PET-OMat-S (machine-learned potential) gives Rb$_2$Na$_2$AuBr$_2$Cl (space group P2/m) a min. optical phonon freq. at Γ (imag. as negative) of -80.65 cm-1. HSE06 hybrid DFT predicts that Sc$_2$Nb$_2$Fe$_2$SiGe$_3$ (space group Cm) (+0.75% biaxial strain in the (100) plane) has a calculated bandgap of 0.00 eV. GGA-PBEsol gives TaCo$_6$Al$_5$ intermetallic (space group Cmmm) a calculated bandgap of 0.00 eV. HSE06 hybrid DFT gives BaSbAs$_2$ (space group C2/m) (at 2 GPa) a calculated bandgap of 0.00 eV. HSE06 hybrid DFT gives CuMn$_2$Se$_4$ (copper manganese selenide) (space group C2/m) a volume of 20.0 Å³/atom. r2SCAN meta-GGA gives Sr$_2$ScNbO$_6$ (strontium scandium niobium oxide) (space group C2/m) a volume of 13.2 Å³/atom. GGA-PBEsol predicts that LaTlS$_2$ (lanthanum thallium sulfide) (space group R$\bar{3}$m) has a volume of 28.0 Å³/atom. TPSS predicts that FeAu$_3$F$_7$ (iron gold fluoride) (space group Cmmm) has a near-Fermi-level density of states (DOS, window half-width ≈ 0.4 eV) of 0.402 states/eV per atom, a spin polarisation in the vicinity of the Fermi level of -23.13 % and a largest atomic spin magnetic moment of 4.142 μ_B.